regular Si-N bond near the interface of nitrided SiO2 on Si(001), 1.5 Å into the amorphous SiO2 from interface 1, total charge 0, reaction: Si-N + H2O → Si-OH + H-N by r2SCAN+rVV10 (remark: one path at one site in one model; not checked against measurements) → energy change from the isolated neutral site and gaseous H2O to the initial state 0.32 eV, ΔETS vs. neutral site + H2O(g) 1.49 eV, final-state energy, EFS, with the bare neutral site and H2O in the gas phase as the energy zero 0.54 eV